First-principles data

According to PBEsol, Ir_5 cluster adsorbed on Cu(100) (most stable configuration found, no reaction with the surface) (remark: the same calculation in r2SCAN+rVV10 missed its lab check; a larger cell may hold a lower, longer shape; rests on an intact structure that is metastable against reacting with the surface) has an E_frag (3 + 2 atoms, fragments adsorbed) of 1.68 eV.